Compound  Symmetry  Case  Functional  Remark  Result
HgZn$_{2}$AsI$_{3}$  Pm, No. 6  +2.4% biaxial strain in the (010) plane  r2SCAN meta-GGA  -  energy relative to the unstrained cell 4.166 meV/atom; mean in-plane stress, positive in tension 0.756 GPa
Ba$_{2}$RuAlO$_{6}$ (barium ruthenium aluminum oxide)  Fm$\bar{3}$m, No. 225  +1.5% shear strain between [110] and [001]  r2SCAN meta-GGA  not the ground state  largest spin moment on one atom 1.688 μB; energy relative to the unstrained cell 1.152 meV/atom; shear stress 1.998 GPa
KScS2  R-3m  -  DFT-LDA  -  calculated smallest direct gap 2.345 eV
PtNaPO$_{4}$  I4/mcm, No. 140  -  DD-RSH-CAM  -  calculated band gap 6.7 eV
Ba$_{2}$CaPbSe$_{4}$ (barium calcium lead selenide)  P2/m, No. 10  -  r2SCAN meta-GGA  -  density 5.412 g/cm³; mean distance to the nearest neighbour 3.122 Å; lattice constant a 7.759 Å; lattice constant b 4.496 Å; lattice constant c 7.814 Å; β of the conventional cell 109.4 °
Ta$_{3}$Ir$_{5}$ intermetallic  Amm2, No. 38  -  GGA-PBEsol  -  volume 15 Å³/atom
IrRh2  I4/mmm  -  HSE06 hybrid DFT  -  volume 14 Å³/atom
ordered In$_{0.25}$Ga$_{0.75}$Sb  I$\bar{4}$2m, No. 121  -  mBEEF  -  formation energy -0.2 eV/atom
In3Ga5P2As6  R3m  +2.4% shear strain between [1-100] and [0001]  r2SCAN meta-GGA  -  mean distance to the nearest neighbour 2.470 Å; shortest distance from P to its first shell of neighbours 2.368 Å; longest distance from P to its first shell of neighbours 2.555 Å
Al$_{2}$BeSiN$_{4}$  I$\bar{4}$2m, No. 121  -  mBJ  -  mean electron effective mass 0.41 m_e
CaInAlCl$_{6}$ (calcium indium aluminum chloride)  P312, No. 149  -  HSE06 hybrid DFT  -  mean electron effective mass 0.86 m_e
Sc$_{4}$RhIn intermetallic  P4/mmm, No. 123  -  MACE-MPA-0 (machine-learned potential)  without LO-TO splitting  highest zone-center phonon frequency 167 cm-1